Within r2SCAN+D3(BJ), ordered Sn0.25Si0.75AsS (P1, no. 1) is found to have a m_e* of 0.49 m₀.
Zn2SeTe (Cm) was studied in SG4, where its m_e* equals 0.08 m₀.
Al2O7Si2 (P2_1/c, no. 14) was studied in r²SCAN, where its m_e* equals 0.43 m₀.
A free-standing 2D crystal of ScSe2 (P-1, no. 2) (1 ML) was studied in rVV10, where its m_e* equals 0.94 m₀.
Within MGGAC, a free-standing 2D crystal of I6Li2Te (R-3, no. 148) (1 ML) (remark: doubtful) is found to have a m_e* of 2.63 m₀.
HfO3Zn (R3c, no. 161) was studied in HSE06, where its m_e* equals 0.40 m₀.
Cd2ZnSeTe2 (I-4m2) was studied in rVV10, where its m_e* equals 0.04 m₀.
Within HSE06, ordered Mg0.5Hg0.5S (Cm, no. 8) is found to have a m_e* of 0.18 m₀.